r2SCAN+SOC run on Ta3Mo (I4/mmm), (100) surface, 11.5 Å film finished: mean density of states in a window of roughly ±0.2 eV centred on EF = 1.100 states/eV per atom
HSE06 run on tetragonal Pd8Sn (I4/mmm), (110) surface, 11.7-Å-thick slab finished: mean density of states in a window of roughly ±0.2 eV centred on EF = 0.506 states/eV per atom
PBEsol run on tetragonal CaMgIn (P4/nmm), (100) surface, 8.9-Å-thick slab finished: mean density of states in a window of roughly ±0.2 eV centred on EF = 0.572 states/eV per atom
HSE06 run on hexagonal NbAu2 (P6/mmm) finished: mean density of states in a window of roughly ±0.2 eV centred on EF = 0.236 states/eV per atom, average Fermi velocity = 7.569 10⁵ m/s
HSE06 run on rhombohedral HfZr2NbN4 (R3m), (11-20) surface, 4.8-Å-thick slab finished: mean density of states in a window of roughly ±0.2 eV centred on EF = 0.350 states/eV per atom
r2SCAN run on rhombohedral SrAu2Cu (R-3m), (10-10) surface, 10.2-Å-thick slab finished: mean density of states in a window of roughly ±0.2 eV centred on EF = 0.307 states/eV per atom
HSE12s run on monoclinic NiAu2Sn4 (C2/m) finished: mean density of states in a window of roughly ±0.2 eV centred on EF = 0.320 states/eV per atom
HSE06 run on rhombohedral Ti3Rh4Au (R-3m), (10-10) surface, 6.3-Å-thick slab finished: mean density of states in a window of roughly ±0.2 eV centred on EF = 0.469 states/eV per atom
SCAN+rVV10 run on tetragonal V4Mo5 (I4/mmm), (110) surface, 12.9-Å-thick slab finished: mean density of states in a window of roughly ±0.2 eV centred on EF = 0.750 states/eV per atom
r2SCAN+SOC run on tetragonal V4Ru4Ir5 (I4/m), (101) surface, 10.5-Å-thick slab finished: mean density of states in a window of roughly ±0.2 eV centred on EF = 0.930 states/eV per atom
r2SCAN run on Y3PdAl3Si2, (10-10)-cut slab, ≈12-Å-thick layer with the outermost Y substituted by La, indices in the ordered crystal's lattice basis finished: mean density of states in a window of roughly ±0.2 eV centred on EF = 0.250 states/eV per atom
PBEsol run on TiFe2Rh, (110)-cut slab, thickness ≈ 8 Å, Co substituted for the outermost Fe finished: mean density of states in a window of roughly ±0.2 eV centred on EF = 0.994 states/eV per atom, spin polarisation near the Fermi level = -34.73 %, maximum local spin moment = 2.810 Bohr magnetons
r2SCAN run on cubic MgScNiCu (F-43m), (110) surface, 6.6-Å-thick slab finished: mean density of states in a window of roughly ±0.2 eV centred on EF = 0.735 states/eV per atom
HSE06 run on orthorhombic V11Mo (Immm), (001) surface, 12.6-Å-thick slab finished: mean density of states in a window of roughly ±0.2 eV centred on EF = 1.112 states/eV per atom
r2SCAN+D3(BJ)-ATM run on tetragonal NbGa (I41/amd) finished: mean density of states in a window of roughly ±0.2 eV centred on EF = 0.260 states/eV per atom
HSE12s run on tetragonal MgSc3Fe2 (P4/mmm), (101) surface, 11.9-Å-thick slab finished: mean density of states in a window of roughly ±0.2 eV centred on EF = 0.418 states/eV per atom, spin polarisation near the Fermi level = 14.03 %, maximum local spin moment = 3.334 Bohr magnetons
r2SCAN run on Hf2Co2In, (100)-cut slab, approximately 7 Å thick, indexed in the unit cell of the ordered structure finished: mean density of states in a window of roughly ±0.2 eV centred on EF = 0.741 states/eV per atom
PBEsol run on hexagonal ZrNi2Sn (P63/mmc), (10-10) surface, 11.0-Å-thick slab finished: mean density of states in a window of roughly ±0.2 eV centred on EF = 0.793 states/eV per atom
LDA run on δ′-dititanium nitride (I41/amd) finished: mean density of states in a window of roughly ±0.2 eV centred on EF = 0.425 states/eV per atom
HSE06 run on Co3Zn2Ge2, (0001)-cut slab, ≈13-Å-thick layer with the outermost Zn substituted by Cd, indices in the ordered crystal's lattice basis finished: mean density of states in a window of roughly ±0.2 eV centred on EF = 0.377 states/eV per atom
LDA run on orthorhombic Zr5TiZn6 (Cmmm), (010) surface, 6.9-Å-thick slab (remark: doubtful) finished: mean density of states in a window of roughly ±0.2 eV centred on EF = 1.029 states/eV per atom
BEEF-vdW run on trigonal SrMgAg2Zn2 (P-3m1), (11-20) surface, 9.0-Å-thick slab (remark: doubtful) finished: mean density of states in a window of roughly ±0.2 eV centred on EF = 0.525 states/eV per atom
HSE06 run on Ta6CrRu (I4/mmm), (100) surface, 8.9 Å film finished: mean density of states in a window of roughly ±0.2 eV centred on EF = 0.688 states/eV per atom
r2SCAN+SOC run on Y2C, (11-20) film, about 7 Å thick, with Lu for the outermost Y finished: mean density of states in a window of roughly ±0.2 eV centred on EF = 0.694 states/eV per atom
r2SCAN+rVV10 run on rock-salt tantalum carbide (Fm-3m), (001) surface, 4.4-Å-thick slab finished: mean density of states in a window of roughly ±0.2 eV centred on EF = 0.341 states/eV per atom
optPBE-vdW run on tetragonal CrCo5Ga4 (P4/mmm) finished: mean density of states in a window of roughly ±0.2 eV centred on EF = 0.620 states/eV per atom, spin polarisation near the Fermi level = 51.37 %, maximum local spin moment = 1.510 Bohr magnetons
TM run on orthorhombic perovskite NaOsO3, (100) surface, 10.7-Å-thick slab (remark: doubtful) finished: mean density of states in a window of roughly ±0.2 eV centred on EF = 0.328 states/eV per atom
LDA run on tetragonal Zr2ZnIn (I4/mmm), (100) surface, 6.5-Å-thick slab finished: mean density of states in a window of roughly ±0.2 eV centred on EF = 1.150 states/eV per atom
LDA run on MoCo2Pt, (100)-cut slab, thickness ≈ 7 Å, Ni substituted for the outermost Co finished: mean density of states in a window of roughly ±0.2 eV centred on EF = 1.233 states/eV per atom, spin polarisation near the Fermi level = -8.62 %, maximum local spin moment = 0.515 Bohr magnetons
HISS run on orthorhombic LaYPt2 (Amm2), (010) surface, 5.7-Å-thick slab finished: mean density of states in a window of roughly ±0.2 eV centred on EF = 0.667 states/eV per atom
HSEsol run on HfCu2 (P6/mmm), (10-11) surface, 15.6 Å film finished: mean density of states in a window of roughly ±0.2 eV centred on EF = 0.470 states/eV per atom
HSE12 run on rhombohedral La2AsTe (R-3m), (11-20) surface, 11.0-Å-thick slab finished: mean density of states in a window of roughly ±0.2 eV centred on EF = 0.317 states/eV per atom